| formula | symmetry | system | functional | remark | result |
|---|---|---|---|---|---|
| GdCd3 (0001) | P63/mmc, no. 194 | film thickness 4.9 Å | r²SCAN | doubtful | work function 3.82 eV |
| Fe3PtNi2 | Cmmm, no. 65 | - | MACE-MPA-0 (machine-learned potential) | without LO-TO splitting | top optical phonon 239 cm⁻¹ |